Simulation summary

[DD-RSH-CAM with spin-orbit coupling] Rb3GeTe3 (C2/c, monoclinic): theoretical excess of the least direct gap over the band gap by DD-RSH-CAM = 0.02 eV
[the study of adsorption in the RPA (on RPBE's orbitals and r2SCAN's structures)] L21 Fe2TaAl(110) surface, sites: 1: adsorption energy of CO in the RPA = -1.96 eV
[HSE06] strontium phosphide SrP (P-62m, hexagonal): theoretical band gap = 1.14 eV
[r2SCAN] molybdenum beryllium boride Mo3Be2B2 (Immm, orthorhombic): volume = 10.2 Å³ per atom